## H$_{2}$O/α-cristobalite SiO$_{2}$(101) with 4.9 Si–CH$_{3}$ nm⁻², molecular adsorbate, areal density 0.61 nm⁻²
ωB97M-V//r2SCAN+rVV10 results
remark: not checked against measurements
adsorbate binding energy E$_{b}$ (more negative = stronger binding): -0.37 eV

## W(CO)$_{6}$ on β-Si$_{3}$N$_{4}$(0001) with surface coverages of 6.0 NH$_{2}$/nm² and 6.0 NH/nm², molecular adsorbate, areal density 0.67 nm⁻²
rev-vdW-DF2//r2SCAN+rVV10 results
remark: not checked against measurements; at best metastable, as a reacted form is lower in r2SCAN+rVV10
adsorbate binding energy E$_{b}$ (more negative = stronger binding): -0.33 eV

## SiHF$_{3}$ adsorbed on the Mo(321) surface
r2SCAN+rVV10//rev-vdW-DF2 results
remark: the same calculation in rev-vdW-DF2 missed its lab check; some starts fell apart, so it may be short-lived
adsorption energy ΔE$_{ads}$ (exothermic negative): -0.56 eV
formation energy (gas-phase references: HF, SiH$_{4}$, H$_{2}$): -4.71 eV

## EtNH2 adsorbed on hydroxylated monoclinic HfO2(-111), with 2.3 terminal OH and 2.3 bridging OH per nm², molecular adsorbate, areal density 0.76 nm⁻²
RPBE-D3//r2SCAN+rVV10 results
remark: not checked against measurements
adsorbate binding energy E$_{b}$ (more negative = stronger binding): -1.44 eV

## SiPh(OMe)3 adsorbed on Si(100)-(2×1), with one H on each dimer atom, molecular adsorbate, areal density 0.42 nm⁻²
ωB97M-V//r2SCAN+rVV10 results
remark: not checked against measurements
adsorbate binding energy E$_{b}$ (more negative = stronger binding): -0.64 eV

## Cr(CO)$_{6}$ adsorbed on the amorphous Al$_{2}$O$_{3}$ surface carrying 7.2 OH per square nanometre, molecular adsorbate, areal density 0.90 nm⁻²
HSE06-D3//r2SCAN+rVV10 results
remark: not checked against measurements; one small patch, and a learned potential made the glass; the surface is metastable, as it has a lower form; a bond of the surface opens
adsorbate binding energy E$_{b}$ (more negative = stronger binding): -0.88 eV

## cyclo-C(CH$_{2}$CH$_{3}$)CH$_{2}$CH$_{2}$CH$_{2}$CH adsorbed on Ru(0001)
r2SCAN+rVV10//rev-vdW-DF2 results
remark: the same calculation in rev-vdW-DF2 missed its lab check
adsorption energy ΔE$_{ads}$ (exothermic negative): -1.96 eV
ΔE$_{f}$ [CH$_{4}$(g)/H$_{2}$(g) reference]: 4.70 eV

## ZrCl$_{4}$ adsorbed on the chlorine-terminated Si$_{0.5}$Ge$_{0.5}$(100) surface with a (2×1) dimer reconstruction and a single Cl on each dimer atom, molecular adsorbate, areal density 0.82 nm⁻²
r2SCAN+rVV10 results
remark: not checked against measurements; one random arrangement of the alloy
adsorbate binding energy E$_{b}$ (more negative = stronger binding): -0.36 eV